{"compound": "F-43m YNiBi(110) on Fd-3m La2Hf2O7(110)", "method": "r2SCAN+rVV10 with HSE06 band edges", "valence offset (film less substrate) [eV]": 4.71, "conduction offset (film less substrate) [eV]": -0.979}
{"compound": "film of TlErS2 (0001) on WSe2 (0001)", "method": "r2SCAN+rVV10 with HSE06 band edges", "remark": "4f levels left out", "valence offset (film less substrate) [eV]": 1.06, "conduction offset (film less substrate) [eV]": 1.46}
{"compound": "film of MgAl2Se4 (0001) on SrTiO3 (100)", "method": "r2SCAN+rVV10 with HSE06 band edges", "valence offset (film less substrate) [eV]": 1.58, "conduction offset (film less substrate) [eV]": 0.203}
{"compound": "film of SnF4 (001) on Ba3Nb2O8 (01-12)", "method": "r2SCAN+rVV10 with HSE06 band edges", "valence offset (film less substrate) [eV]": -3.75, "conduction offset (film less substrate) [eV]": -4.40}
{"compound": "film of Li2S (110) on LiC (112), fit 3", "method": "r2SCAN+rVV10 with HSE06 band edges", "valence offset (film less substrate) [eV]": 1.10, "conduction offset (film less substrate) [eV]": 0.784}
{"compound": "film of trigonal GeO2 (10-11) on CdO (100)", "method": "r2SCAN+rVV10 with HSE06 band edges", "valence offset (film less substrate) [eV]": -1.90, "conduction offset (film less substrate) [eV]": 2.65}
{"compound": "film of SrSi6N8 (100) on TiO2 (100) (P42/mnm)", "method": "r2SCAN+rVV10 with HSE06 band edges", "valence offset (film less substrate) [eV]": 1.24, "conduction offset (film less substrate) [eV]": 2.30}
{"compound": "P-43m Cu3NbSe4(100) on F-43m CdS(100), fit 2", "method": "r2SCAN+rVV10 with HSE06 band edges", "valence offset (film less substrate) [eV]": 0.335, "conduction offset (film less substrate) [eV]": 0.373}
{"compound": "film of PbF2 (110) on BeS (110)", "method": "r2SCAN+rVV10 with HSE06 band edges", "valence offset (film less substrate) [eV]": -1.72, "conduction offset (film less substrate) [eV]": -0.373}
{"compound": "film of Sm2O2Te (101) on WSe2 (0001)", "method": "r2SCAN+rVV10 with HSE06 band edges", "remark": "4f levels left out", "valence offset (film less substrate) [eV]": 0.438, "conduction offset (film less substrate) [eV]": 1.05}
{"compound": "film of monoclinic Ga2O3 (100) on Nb2Se9 (010)", "method": "r2SCAN+rVV10 with HSE06 band edges", "valence offset (film less substrate) [eV]": -1.88, "conduction offset (film less substrate) [eV]": 0.795}
{"compound": "film of ferroelectric orthorhombic ZrO2 (110) on Lu2WO6 (001)", "method": "r2SCAN+rVV10 with HSE06 band edges", "valence offset (film less substrate) [eV]": 0.201, "conduction offset (film less substrate) [eV]": 0.959}